{"compound": "K3Al2As3", "space_group": "P21/m", "method": "r²SCAN+rVV10", "elastic shear modulus [GPa]": 10, "Young's modulus [GPa]": 25}
{"compound": "MnTi5Nb18O36", "space_group": "P3", "method": "r²SCAN+U", "elastic shear modulus [GPa]": 64, "Young's modulus [GPa]": 168}
{"compound": "Ca3Ni8In4", "space_group": "P63mc, #186", "method": "GGA-PBEsol", "elastic shear modulus [GPa]": 38, "Young's modulus [GPa]": 100}
{"compound": "Co2VAl", "space_group": "Fm-3m, #225", "method": "r²SCAN", "elastic shear modulus [GPa]": 122, "Young's modulus [GPa]": 306}
{"compound": "Sr6MnO8", "space_group": "Fm-3m, #225", "method": "r²SCAN", "elastic shear modulus [GPa]": 60, "Young's modulus [GPa]": 149}
{"compound": "NaCaBr3", "space_group": "R-3, #148", "method": "r²SCAN+rVV10", "elastic shear modulus [GPa]": 9, "Young's modulus [GPa]": 24}
{"compound": "Ta2MnOs", "space_group": "Fm-3m", "method": "r²SCAN", "elastic shear modulus [GPa]": 96, "Young's modulus [GPa]": 255}
{"compound": "WMn2B4", "space_group": "Immm, #71", "method": "r²SCAN", "elastic shear modulus [GPa]": 210, "Young's modulus [GPa]": 502}